DFT results

Crystal	Space group	expt.	Functional	Result
rhombohedral AsI₃	R-3	formation enthalpy -13.6 kcal/mol (298 K)	r²SCAN+D4	formation energy -0.19 eV per atom
Na3Li3Al2P4	Pmm2	-	DFT (r2SCAN)	volume 17.9 Å³/atom
cubic V₂FeH₆	Fm-3m	-	DFT (r2SCAN)	maximum local moment m_max 2.05 Bohr magnetons; magnetic polarization J 1.21 T; abs(P(E_F)) 99 %; FM stabilisation energy against the most favourable competing order 79 meV per magnetic atom
tetragonal NaPtSi₃	I4mm	-	DFT (r2SCAN)	contribution of silicon p states to the DOS at the Fermi energy 0.226 per eV per atom of any kind